We ran r²SCAN+rVV10 on a shorted capacitor of tetragonal (P4mm) BaTiO3 (001) between Ir(001) electrodes (17 cation planes thick, ending in BaO, fcc Ir strained to fit the film, abrupt single-domain model, planes counted from the interface that the polarization points away from) (remark: not checked against measurements) and found that its local density of states at the Fermi energy in cation plane 7 is 1.4e-05 per eV per cation, its local density of states at the Fermi energy in cation plane 8 is 6.2e-05 per eV per cation, its local density of states at the Fermi energy in cation plane 9 is 4.4e-07 per eV per cation, its local density of states at the Fermi energy in cation plane 10 is 3.2e-06 per eV per cation, its local density of states at the Fermi energy in cation plane 11 is 6.1e-08 per eV per cation and its local density of states at the Fermi energy in cation plane 12 is 2.3e-05 per eV per cation.